Computed values

According to PBEsol, tetragonal BeGa2S4 (space group I-42m) has a magnetic moment of 0.00 μB per atom.

At the r2SCAN level, ThSc2Mg (space group P4/mmm) shows a magnetic moment of 0.00 μB per atom.

At the r²SCANh level, rhombohedral CdIn4As4Se (space group R3m) shows a magnetic moment of 0.00 μB per atom.

At the rev-vdW-DF2 level, orthorhombic CdSbBr (space group Cmcm) shows a magnetic moment of 0.00 μB per atom.

At the r²SCANh level, rhombohedral PbZn15Ti16O48 (space group R3) shows a magnetic moment of 0.00 μB per atom.

At the r2SCAN level, BaAu2Bi2 (space group P21/m) shows a magnetic moment of 0.00 μB per atom.

According to r²SCAN+rVV10, HfBeTl (space group Cmcm) has a magnetic moment of 0.00 μB per atom.

At the r²SCAN+rVV10 level, rhombohedral Ba3Bi2Te2S4 (space group R-3m) shows a magnetic moment of 0.00 μB per atom.